Calculated properties

Task: estimate the r2SCAN meta-GGA result for Sc2Co3Cu2Au2 in Fmm2.
Answer: mean separation ⟨d⟩ between gold and its 13 closest neighbors 2.826 Å